Computed values

Crystal & Space group & System & Theory & Remark & Surface energy γ [J m-2] \\
\hline
tetragonal ordered Ba0.5Sr1.5Zn & P4mm & (110) surface plane, 8.3-Å-thick slab & vdW-DF & doubtful: it includes the strain energy of another functional's geometry & 0.6 \\